formula; space group; theory; density ρ [g/cc]; E_hull (compound itself excluded from the hull) [meV/atom]; atomisation energy per atom [eV atom⁻¹]
NaInS2; No. 3; r²SCAN+rVV10; 4.09; 40; 3.56